Computed values

compound & space group & system & method & remark & result \\
\hline
amorphous Si$_{3}$N$_{4}$ (NH$_{2}$: 4.3 nm⁻², NH: 4.3 nm⁻²) & - & C atom (bonded to H, N and C; one of 2 alike) of intact adsorbed pyridine, coverage 0.86 per nm² & r²SCAN on r²SCAN+rVV10 geometries & one small patch, and a learned potential made the glass; the surface is metastable, as it has a lower form & Bader atomic charge q(C) in the electronic ground state 0.49 e; spread of initial-state C 1s binding-energy shifts over like sites (maximum minus minimum) 0.18 eV \\
α-cristobalite SiO$_{2}$ (101) with silanol number α$_{OH}$ = 4.9 nm⁻² (single silanols) & - & C atom (in C6H17HfN2O2; bonded to 3 H and C; one of 2 alike) of the adsorbed product of the step O-Hf(NEtMe)3* + H2O2 → O-Hf(NEtMe)2(OOH)* + HNEtMe (earlier: Hf(NEtMe)4 binds at O-H and loses NEtMe as HNEtMe), coverage 0.61 per nm² & r²SCAN on r²SCAN+rVV10 geometries & the product may have lower forms & Bader atomic charge q(C) in the electronic ground state 0.04 e; Bader charge on C in the core-hole state, including the charge of the hole -1.07 e; Bader electrons gained by the adsorbate upon core-hole creation (overestimates the charge transfer) 0.05; spread of initial-state C 1s binding-energy shifts over like sites (maximum minus minimum) 0.12 eV \\
gaseous tris(tert-butyl)gallium (Ga(tBu)3) & - & C atom (bonded to 3 C and Ga; one of 3 alike), isolated molecule & r²SCAN on r²SCAN+rVV10 geometries & - & Bader atomic charge q(C) in the electronic ground state -0.22 e; Bader charge on C in the core-hole state, including the charge of the hole -1.09 e \\
clean Ir(111) & - & C atom (in C14H17Ru; bonded to H, 2 C and Ru; one of 7 alike) of the adsorbed product of the step Ru(EtCp)2 → C14H17Ru* + H* (Ru(EtCp)2 dissociates at a C-H bond of an ethyl's CH3), coverage 0.98 per nm² & r²SCAN on r²SCAN+rVV10 geometries & the product may have lower forms & Bader atomic charge q(C) in the electronic ground state -0.16 e; spread of initial-state C 1s binding-energy shifts over like sites (maximum minus minimum) 0.17 eV \\
Al$_{2}$O$_{3}$(0001) (α phase, clean surface) & - & C atom (bonded to 2 H, C and Zn, and to Al of the surface; C-C 1.54 Å, C-Zn 2.18 Å, C-surface Al 2.13 Å) of intact adsorbed ZnEt2, coverage 0.73 per nm² & r²SCAN on r²SCAN+rVV10 geometries & at best metastable, as a reacted form is lower & Bader atomic charge q(C) in the electronic ground state -0.62 e; Bader charge on C in the core-hole state, including the charge of the hole -1.30 e; Bader electrons gained by the adsorbate upon core-hole creation (overestimates the charge transfer) 0.17 \\
clean Mo(110) & - & C atom (in CH3; bonded to 3 H, and to 3 Mo of the surface) of reacted AlMe2(OiPr) (split into C4H10AlO (on Mo) and CH3 (on Mo)), coverage 0.89 per nm² & r²SCAN on r²SCAN+rVV10 geometries & other products may be lower & Bader atomic charge q(C) in the electronic ground state -0.59 e; Bader charge on C in the core-hole state, including the charge of the hole -1.29 e; Bader electrons gained by the adsorbate upon core-hole creation (overestimates the charge transfer) 0.62 \\
bare W(110) & - & C atom (bonded to H and 2 C, and to 2 W of the surface; one of 2 alike) of intact adsorbed thiophene, coverage 0.88 per nm² & r²SCAN on r²SCAN+rVV10 geometries & at best metastable, as a reacted form is lower & Bader atomic charge q(C) in the electronic ground state -0.33 e; Bader charge on C in the core-hole state, including the charge of the hole -1.21 e; Bader electrons gained by the adsorbate upon core-hole creation (overestimates the charge transfer) 0.85 \\
bare Ge(100) in the p(2×2) buckled-dimer reconstruction & - & C atom (in C5MoO5; bonded to O and Mo; one of 5 alike) of reacted Mo(CO)6 (split into C5MoO5 (on Ge) and CO (on Ge)), coverage 0.78 per nm² & r²SCAN on r²SCAN+rVV10 geometries & other products may be lower; less sure, as electrons probably drifted into a level that the hole pulls down & Bader charge on C in the core-hole state, including the charge of the hole 0.25 e; Bader electrons gained by the adsorbate upon core-hole creation (overestimates the charge transfer) 0.46 \\
pristine am-InGaZnO$_{4}$ surface & - & C atom (bonded to 3 H and C; 0.6 Å above the adsorbate-free surface's top heavy atom; one of 2 alike) of intact adsorbed AlEt3, coverage 0.86 per nm² & r²SCAN on r²SCAN+rVV10 geometries & one small patch, and a learned potential made the glass; at best metastable, as a reacted form is lower & Bader atomic charge q(C) in the electronic ground state 0.00 e; Bader charge on C in the core-hole state, including the charge of the hole -1.12 e; Bader electrons gained by the adsorbate upon core-hole creation (overestimates the charge transfer) 0.08; spread of initial-state C 1s binding-energy shifts over like sites (maximum minus minimum) 0.53 eV \\
(2×1)-reconstructed Si(100) surface with each dimer atom capped by one Cl & - & C atom (in C4H8O; bonded to 3 H and C) of reacted butanal (inserted into a surface Si-Si bond), coverage 0.85 per nm² & r²SCAN on r²SCAN+rVV10 geometries & other products may be lower & Bader atomic charge q(C) in the electronic ground state 0.00 e; Bader charge on C in the core-hole state, including the charge of the hole -1.09 e; Bader electrons gained by the adsorbate upon core-hole creation (overestimates the charge transfer) 0.12 \\
clean Ru(0001) & - & C atom (in C4H9S; bonded to 3 H and C) of reacted BuSH (split into C4H9S (on Ru) and H (on Ru)), coverage 0.99 per nm² & r²SCAN on r²SCAN+rVV10 geometries & other products may be lower & Bader atomic charge q(C) in the electronic ground state 0.00 e; Bader charge on C in the core-hole state, including the charge of the hole -1.13 e; Bader electrons gained by the adsorbate upon core-hole creation (overestimates the charge transfer) 0.38 \\
clean Si-Co-Si trilayer-terminated CoSi$_{2}$(111) & - & C atom (bonded to 3 H and N; one of 8 alike) of intact adsorbed Sn(NMe2)4, coverage 0.91 per nm² & r²SCAN on r²SCAN+rVV10 geometries & partly dissociated, with a bond stretched by over 18%; at best metastable, as a reacted form is lower & Bader atomic charge q(C) in the electronic ground state 0.27 e; Bader charge on C in the core-hole state, including the charge of the hole -0.79 e; Bader electrons gained by the adsorbate upon core-hole creation (overestimates the charge transfer) 0.50; spread of initial-state C 1s binding-energy shifts over like sites (maximum minus minimum) 0.26 eV \\
clean TiN(100) & - & C atom (bonded to 3 H and C) of intact adsorbed BuNH2, coverage 0.86 per nm² & r²SCAN on r²SCAN+rVV10 geometries & the hole is probably overscreened in this small cell & Bader charge on C in the core-hole state, including the charge of the hole -1.17 e; Bader electrons gained by the adsorbate upon core-hole creation (overestimates the charge transfer) 0.60 \\
clean C54 TiSi$_{2}$(001) surface & - & C atom (in C6H7; bonded to 3 H and C) of reacted Pt(MeCp)Me3 (split into C3H9Pt (on Si and Ti) and C6H7 (on Ti)), coverage 0.64 per nm² & r²SCAN on r²SCAN+rVV10 geometries & the thin slab distorts; the surface is metastable, as it has a lower form; other products may be lower & Bader atomic charge q(C) in the electronic ground state 0.00 e; Bader charge on C in the core-hole state, including the charge of the hole -1.13 e; Bader electrons gained by the adsorbate upon core-hole creation (overestimates the charge transfer) 0.50 \\
surface-hydroxylated m-HfO$_{2}$(-111) (2.3 OH_t and 2.3 OH_br per nm²) & - & C atom (in C3H7Cl2Si; bonded to 3 H and C) of the adsorbed product of the step O-H* + Si(nPr)Cl3 → O-Si(nPr)Cl2* + HCl, coverage 0.76 per nm² & r²SCAN on r²SCAN+rVV10 geometries & the product may have lower forms & Bader atomic charge q(C) in the electronic ground state -0.01 e; Bader charge on C in the core-hole state, including the charge of the hole -1.09 e; Bader electrons gained by the adsorbate upon core-hole creation (overestimates the charge transfer) 0.10 \\
Cu & Fm-3m, #225 & C bound to a monovacancy, C next to 5 Cu & r2SCAN meta-GGA & - & q$_{Bader}$(C) -0.80 e; V$_{Bader}$(C) 10.1 Å³ \\